1. non-polar orthorhombic (Pbcn) HfO2 with Ce on 6.25% of the cation sites, clamped to the polar phase's (001) plane at -3% biaxial strain, in its own lowest orientation, one quasi-random Hf30Ce2O64 cell: r2SCAN+rVV10 effective coordination number of Ce 5.7, mean bond length of Ce 2.216 Å, effective coordination number of Hf 5.8, mean bond length of Hf 2.069 Å, effective coordination number of O 2.9, mean bond length of O 2.075 Å